Calculated properties

beryllium cobalt nickel germanide BeCoNiGe (F-43m, #216), (110) surface, thickness t = 7.7 Å
functional: PBEsol
mean density of states in a window of roughly ±0.2 eV centred on EF: 0.453 states/eV per atom
maximum spin magnetic moment on a single atom: 0.000 Bohr magnetons

rubidium cadmium arsenide RbCd4As3 (R-3m, #166), C-for-As substitution (C(As)) (4-fold site), 16.7% C doping
functional: PBEsol
lattice parameter a: 4.349 Å
cell parameter along the c axis: 36.84 Å
avg. dopant–NN distance (4 neighbors): 2.445 Å
volume change per atom: -4.869 %

hafnium titanium silicide HfTiSi4 (Amm2, #38)
functional: PET-MAD-S 1.6 (machine-learned potential)
arithmetic mean of the Voigt and Reuss shear moduli: 97.06 GPa
modulus of elasticity (Hill average): 233.3 GPa

GeS2, Ga substituting for Ge in a sheet, 25% Ga
functional: PBEsol
thickness t measured between outermost atomic centres: 2.977 Å
avg. dopant–NN distance (4 neighbors): 2.291 Å
change in the in-plane area per atom: -1.236 %